ordered TiAgCuAl0.25Ga0.75 (space group P-43m)
functional: DFT-LDA
remark: doubtful: it includes the strain energy of another functional's geometry
mixing energy relative to TiAgCuAl and TiAgCuGa in the F-43m structure: 0.136 meV atom⁻¹